First-principles data

orthorhombic Mn2Co3Si (space group #65)
functional: r2SCAN
energy of formation: -0.33 eV/atom

Fm-3m Cu(100) on P42/mmc PtS(101)
functional: r²SCAN+rVV10
remark: this method failed a lab check: work of separation
work of separation: 2.20 J/m²

CoSr on amorphous ZrO2
functional: r2SCAN
remark: a learned potential made the glass; this method failed a lab check: effective work function on HfO₂
effective work function: 3.53 eV

I4/mmm TiAl3(101) on P63/mmc LiNbO2(0001)
functional: r²SCAN+rVV10
remark: this method failed a lab check: work of separation
work of separation: 0.711 J/m²

cubic InAs (110)/cubic Si (110) stack, coincidence cell 2
functional: r²SCAN+rVV10 with HSE06 band edges
valence offset (film less substrate): -0.328 eV
conduction offset (film less substrate): -1.15 eV
measured: the interface of Si with InAs: valence band offset 0.15 eV (in size, photoemission)

Zn0.375Cd0.625S/ZnSe on GaAs(001)
functional: HSE06 with spin–orbit coupling
electron barrier from the first layer into the second: 0.509 eV
hole barrier from the first layer into the second: -0.621 eV
calculated first layer's gap: 2.43 eV
calculated second layer's gap: 2.32 eV

antiferroelectric PbZrO3 (100) covered by cubic RuSi (110)
functional: r²SCAN+rVV10
work of separation: 1.34 J/m²
shortest distance across: 1.61 Å
interface dipole: 1.21 eV

Fe (110) coating on rock salt-type KBr (110)
functional: r²SCAN+rVV10
remark: this method failed a lab check: a work of adhesion's change between two substrates
work of separation: 0.610 J/m²
work of adhesion (at most twice the metal's surface energy): 0.613 J/m²
contact angle: 142 degrees